[DFT (r2SCAN)] tetragonal barium strontium sulfide BaSr₃S₄ [P4/mmm], neutral vacancy on the strontium sublattice (site 1 of 2), 32-atom cell: average displacement of first-nearest-neighbor atoms away from the defect site = 0.127 angstrom, largest host-atom relaxation distance = 0.138 angstrom
[vdW-DF-cx] cubic MnSb₂ (manganese diantimonide) [Pa-3], (111) facet, 3.7 Å film (remark: doubtful): work function = 4.3 eV